Computed values

1. F-43m AlP(110) on I41/a BaWO4(001): r²SCAN+rVV10 with HSE06 band edges valence band offset E$_v$(film) − E$_v$(substrate) 3.70 eV, conduction band offset E$_c$(film) − E$_c$(substrate) -0.25 eV
2. a-Mg$_{0.5}$Nd$_{0.5}$O$_{0.91}$N$_{0.23}$/GaSb: r²SCAN with hybrid band edges (remark: a learned potential made the glass; this method failed its lab check; 4f levels left out) conduction band offset (insulator relative to the semiconductor) 1.509 eV, valence band offset (barrier for holes) 1.439 eV
3. Ir$_2$Si on an InAlAs$_2$(001) substrate: DFT (r2SCAN) interfacial energy 0.82 J m⁻²
4. PdSn on an InGaP$_2$(001) substrate: r²SCAN with HSE06 band edges (remark: this method failed its lab check) Schottky barrier Φ$_n$ 0.96 eV, Schottky barrier Φ$_p$ 0.77 eV
5. chalcopyrite AgAlTe$_2$(110) with a chalcopyrite AgGaTe$_2$(110) overlayer: hybrid DFT (HSE06) (remark: not checked against measurements) valence band offset E$_v$(film) − E$_v$(substrate) 0.24 eV, conduction band offset E$_c$(film) − E$_c$(substrate) -0.65 eV
6. hcp Os(0001)/tetragonal MoO$_2$(101): r²SCAN+rVV10 ideal work of separation 3.55 J m⁻², shortest film–substrate distance 2.02 Å
7. monoclinic TiS$_3$(10-1) with a rhombohedral YOF(0001) overlayer: r²SCAN+rVV10 with HSE06 band edges valence band offset E$_v$(film) − E$_v$(substrate) -2.12 eV, conduction band offset E$_c$(film) − E$_c$(substrate) 3.45 eV
8. ErAs on an InAs(001) substrate: DFT (r2SCAN) interfacial energy 1.12 J m⁻²
9. F-43m LiZnN(110) on R-3c AlF3(10-14): r²SCAN+rVV10 ideal work of separation 1.97 J m⁻², shortest film–substrate distance 1.75 Å, interface dipole potential -4.29 eV
10. Au(001) on HfO2(101) (tetragonal zirconia structure): r²SCAN+rVV10 (remark: this method failed a lab check: a work of adhesion's change between two substrates) ideal work of separation 0.81 J m⁻², min(W$_{sep}$, 2γ_metal) 0.81 J m⁻², wetting angle 115 °
11. monoclinic Nb$_2$O$_5$(100)/orthorhombic InGaN$_2$(010) [wurtzite (10-10)]: r²SCAN+rVV10 ideal work of separation 1.28 J m⁻², shortest film–substrate distance 2.11 Å, interface dipole potential 1.21 eV
12. Ta$_2$Se–1L PbI$_2$ interface: r²SCAN+rVV10 with HSE06 band edges (remark: this method failed a lab check: a barrier's change between two contacts, against spectra) Schottky barrier Φ$_p$ 2.929 eV
13. hexagonal Nb$_2$AlC(0001)/stannite Ag$_2$ZnSnS$_4$(001): r²SCAN+rVV10 (remark: this method failed a lab check: work of separation) ideal work of separation 3.49 J m⁻²
14. amorphous HfZnO3 on Si: DFT (r2SCAN) (remark: a learned potential made the glass; this method failed its lab check) dielectric film density 7.639 g/cm^3, optical dielectric constant of the insulator 3.989
15. orthorhombic LaAsTe(101)/cubic GeTe(100): r²SCAN+rVV10 ideal work of separation 0.52 J m⁻², shortest film–substrate distance 2.81 Å, interface dipole potential -0.16 eV
16. crystalline V on amorphous ZrO2 with 7 O/nm² between them: DFT (r2SCAN) (remark: a learned potential made the glass) electrode work function (WF) after interface cleavage 3.421 eV, ideal work of separation with unrelaxed surfaces 1.914 J m⁻²
17. I-42d CuAlSe2(103) on I-42d AgGaS2(103), fit 2: r²SCAN+rVV10 with HSE06 band edges (remark: not checked against measurements) valence band offset E$_v$(film) − E$_v$(substrate) 0.50 eV, conduction band offset E$_c$(film) − E$_c$(substrate) 0.54 eV
18. Cu(Ag) solid solution: DFT (r2SCAN) concentration derivative of the stacking fault energy -1.001 mJ/m² per at.%, stacking-fault energy γ$_{SF}$ of the unalloyed metal 51.074 mJ/m², change in crystal volume due to one solute atom 6.206 Å^3
19. GeI2 on PdS2: r²SCAN+rVV10 with HSE06 band edges (remark: this method failed a lab check: barrier for holes) valence band offset E$_v$(bottom layer) − E$_v$(top layer) 0.079 eV
20. orthorhombic Ti$_9$Se$_2$(010)/cubic GeTe(100): r²SCAN+rVV10 shortest film–substrate distance 2.55 Å, interface dipole potential -0.23 eV
21. TaV$_2$ on an InGaAs$_2$(001) substrate: r²SCAN with HSE06 band edges (remark: this method failed its lab check) Schottky barrier Φ$_n$ -0.01 eV, Schottky barrier Φ$_p$ 0.53 eV
22. orthorhombic YF$_3$(010)/rutile RuO$_2$(100): r²SCAN+rVV10 (remark: an idealized interface; this method failed its lab check) clamped-ion interfacial 1/C 1.8 m²/F, ΔEOT (frozen ions) 0.6 Å
23. Al0.25Ga0.75As0.5625Sb0.4375/In0.25Ga0.75As0.75Sb0.25 on InP(001): HSE06+SOC conduction band offset E$_c$(second layer) − E$_c$(first layer) -0.450 eV, valence band offset E$_v$(first layer) − E$_v$(second layer) -0.031 eV, theoretical band gap E$_g$ of the first layer 1.015 eV, theoretical band gap E$_g$ of the second layer 0.534 eV
24. I-42d CuAlTe2(110) on I-42d CuInSe2(110): r²SCAN+rVV10 with dielectric-dependent hybrid r²SCAN band edges valence band offset E$_v$(film) − E$_v$(substrate) 0.27 eV
25. I4/mmm Pt2Si(112) on I-42d ZnSnP2(110): r²SCAN+rVV10 (remark: this method failed a lab check: work of separation) ideal work of separation 1.98 J m⁻²
26. CaFe2O4-type SrIn$_2$O$_4$(001)/rhombohedral Th$_3$N$_4$(0001): r²SCAN+rVV10 ideal work of separation 1.34 J m⁻², shortest film–substrate distance 2.24 Å, interface dipole potential -0.98 eV
27. Hg$_x$Zn$_{1-x}$Se (x = 0.1875)/MgS$_{1-x}$Se$_x$ (x = 0.5625) heterojunction grown on InP(001): HSE06+SOC conduction band offset E$_c$(second layer) − E$_c$(first layer) 1.015 eV, valence band offset E$_v$(first layer) − E$_v$(second layer) 1.195 eV, theoretical band gap E$_g$ of the first layer 1.519 eV, theoretical band gap E$_g$ of the second layer 3.729 eV
28. a-Hf$_{0.6}$Si$_{0.4}$O$_2$/4H-SiC: DFT (r2SCAN) (remark: a learned potential made the glass) dielectric film density 5.675 g/cm^3, optical dielectric constant of the insulator 3.046
29. Ti$_2$Ga on an AlGaN$_2$(10-10) substrate: r²SCAN with HSE06 band edges (remark: this method failed its lab check) Schottky barrier Φ$_n$ 1.36 eV, Schottky barrier Φ$_p$ 2.83 eV
30. A15 Nb$_3$Te(110)/monoclinic Lu$_2$WO$_6$(001) interface: r²SCAN+rVV10 with HSE06 band edges (remark: this method failed a lab check: a barrier's change between two metals on one substrate) Schottky barrier Φ$_n$ 0.63 eV, Schottky barrier Φ$_p$ 4.11 eV
31. amorphous Sc0.7B0.3O0.91N0.39 on GaN: r²SCAN with hybrid band edges (remark: a learned potential made the glass; this method failed a lab check: barrier for electrons) conduction band offset (insulator relative to the semiconductor) 1.813 eV
32. C15 HfMo$_2$(111)/orthorhombic BaSi$_2$O$_5$(100): r²SCAN+rVV10 shortest film–substrate distance 2.16 Å, interface dipole potential 2.42 eV